DFT results

Q: What does GGA-PBEsol give for diffusion of the pair of substitutional O and a vacancy on N sites along the Σ3 (112)[1-10] symmetric tilt grain boundary in rock-salt TiN (remark: not checked against measurements)?
A: The ΔE_seg (reference: same defect in bulk TiN, negative = segregation favored) is -1.14 eV.